* α-quartz SiO2 in P3_221, #154, sulfur–tin complex (S_O–Sn_Si), charge +1, spin 1/2, about C1 symmetry, nucleus: Sn with 3 O at 1.88 to 1.91 Å and 1 S at 2.45 Å, part of the defect, 2.45 Å from the atom with the most spin: DD-PBE0 on HSE06 geometries net spin on the atom (in its Voronoi cell) -0.005 electrons